Formula; Symmetry; System; Method; Remark; Result
dissociation step *CH2CHC(O)CHCCHC → *CH2CHCO + *CHCCHC on the (111) facet of Rh; -; -; rev-vdW-DF2; -; "stretched C–C distance of the dissociating bond in the transition state 1.97 Å; transition-state imaginary-mode wavenumber with immobile slab atoms, sign dropped 551 cm^-1; transition-state net Bader charge of the adsorbate -0.94 e; ZPE correction to the forward barrier -0.12 eV"
beta-Si3N4; P63/m; B_Si–B_Si pair, charge -1, spin 1/2, about Cs symmetry, nucleus: Si with 4 N at 1.73 to 1.81 Å, 1.81 Å from the atom with the most spin; PBEsol on HSE06 geometries; -; Voronoi spin population of the atom 0.007 electrons
a 5-layer stack of MoS2 in AbA BcB CaC BcB AbA stacking; -; sites lettered from the bottom, anions in capitals; rev-vdW-DF2; not checked against measurements; "change in average atomic-site electrostatic potential from layer 1 to layer 2 (numbered from the bottom up) -52.8 mV; change in average atomic-site electrostatic potential from layer 2 to layer 3 (numbered from the bottom up) -61.3 mV; change in average atomic-site electrostatic potential from layer 3 to layer 4 (numbered from the bottom up) 61.3 mV; change in average atomic-site electrostatic potential from layer 4 to layer 5 (numbered from the bottom up) 52.8 mV"
cyclo[CH2CH2CHCHCH]* on Ir(111); -; -; RPBE//rev-vdW-DF2; the same calculation in rev-vdW-DF2 missed its lab check; formation energy with CH4(g) and H2(g) as reference states 5.45 eV
Al(CH3)ClI* → Al(CH3)Cl* + I* on the Al-terminated Al3Ti(110) surface; -; -; rev-vdW-DF2; this method puts whole depositions too far uphill; energy of reaction with all species adsorbed separately 0.05 eV
CoSi; P213; C on Si's site; GGA-PBEsol; not checked against measurements; "formation energy above that of the most favorable C site, at the Co-rich extreme where the formation energy of a native defect falls to zero 0.00 eV; formation energy above that of the most favorable C site, at the Si-rich extreme where the formation energy of a native defect falls to zero 0.84 eV; formation energy above that of the most favorable C site, for chemical potentials at the middle of their allowed range 0.00 eV"
vanadium at the coincidence-lattice interface of copper (111) with the (0001) face of β-phase Si3N4; -; 1 solute per 0.50 nm², 9:1 surface unit cell match, twist angle 0°, Si3N4 strain -0.3% and -0.3%; RPBE; "the same calculation in r2SCAN missed its lab check; an idealized interface, with no sites tried inside the Si3N4; the fracture surfaces are metastable; the conductor would break within itself first"; Rice-Wang ΔW_sep per solute, solute retained on the cleaved Cu surface (< 0 embrittling) 0.84 eV
gaseous Ti(NMe2)(OH); -; name: (dimethylamido)(hydroxo)titanium; ωB97M-V//ωB97X-D3(BJ); -; "Ti 4s weight in the excess-electron MO of the relaxed anion 59 %; Ti 3d weight in the excess-electron MO of the relaxed anion 24 %; excess-electron MO fraction outside the free atoms' occupied AO shells (optimized anion) 14 %; √⟨r²⟩ of the excess-electron orbital at the anion's equilibrium structure 2.7 Å"
4H-SiC; -; Si_C–Vac_C pair, 4H polytype, charge -1, spin 1/2, on the quasi-cubic site of C and the quasi-cubic site of C, about C1 symmetry, nucleus: Si with 4 Si at 2.17 to 2.22 Å, part of the defect, 3.35 Å from the atom with the most spin; HSE; -; "Voronoi spin population of the atom 0.005 electrons; l = 1 component of the spin population in the atom's PAW sphere -0.003 electrons; d-projected spin magnetization within the atom's PAW sphere 0.001 electrons"
a-HfO2 (6.7 OH/nm²); -; reaction O-H* + SnCl4 → O-SnCl3* + HCl, simulation cell cross-section 1.19 nm²; ωB97M-V//r2SCAN+rVV10; "not checked against measurements; one patch of a glass that a learned potential made"; "ΔE, separated reactants → adsorbed products -0.63 eV; ΔE, separated reactants → separated products -0.56 eV; energy required to desorb the gaseous product 0.07 eV"
clean (111) facet of Cu; -; "tricarbonyl(2,3-dimethylbutadiene)ruthenium adsorbed on a full inhibitor layer of aniline (bound by aniline → C6H6N* + ½ H2; 5.4 per nm²), less one molecule per cell,, simulation cell cross-section 1.48 nm²"; r2SCAN+rVV10; -; "minimum C(molecule)–H(inhibitor) distance 2.65 Å; elevation of the precursor's Ru above the highest non-hydrogen atom of the undisturbed layer 3.6 Å; Bader net charge of the adsorbate -0.02 e"
A-type La2O3; -; H_i–H_i pair, charge +2, at a 4-fold site of O, C1 but nearly Cs symmetry, local vibrational mode: the 2nd highest of 6, shared by the defect's H and H; r²SCAN; -; "fraction of the mode's kinetic energy on one of the two H atoms of the defect 0.68; modal KE fraction on the other defect H 0.25; squared amplitude of the normalised mass-weighted eigenvector on one O atom at a distance of 0.99 Å from the defect H 0.05; vibration angle from the c-axis for one of the two defect H atoms 63 deg"
gas-phase RuHF fragmenting into RuH and atomic fluorine; -; -; r2SCAN-D4//ωB97X-D3(BJ); "not checked against measurements; a ground state's spin is unsure"; bond dissociation energy (BDE) at 0 K 4.54 eV
H2SO4-induced splitting of Si(OSiH3)2F-OSiH3 (SiO2 model cluster) at its Si–O bond under aqueous conditions; -; microsolvated by 3 additional H2O, c(preassociated etchant) = 1 mol/L, associative path; LC-ωPBE-D3(BJ)/SMD//B3LYP-D4; "this method missed its lab check; in ωB97M-V/SMD it lies below a neighboring minimum, so is no barrier from that side"; "G_rel of the 2nd TS (H transfer, 25 °C, reference: reactants at infinite separation) 66.1 kJ mol⁻¹; Gibbs free energy of TS3 (Si-O bond cleavage) relative to the separated reactants at 25 °C 73.1 kJ mol⁻¹"
gas-phase dissociative ionization e⁻ + ZnH(OMe) → ZnH⁺ + OCH3 + 2 e⁻; -; -; ωB97M-V//ωB97X-D3(BJ); not checked against measurements; thermodynamic threshold (T = 0 K) 11.46 eV
gas-phase dissociative electron attachment e⁻ + disilazane → SiH3NH + SiH3⁻; -; -; PBE0-D3(BJ)//ωB97X-D3(BJ); not checked against measurements; thermodynamic threshold (T = 0 K) 3.12 eV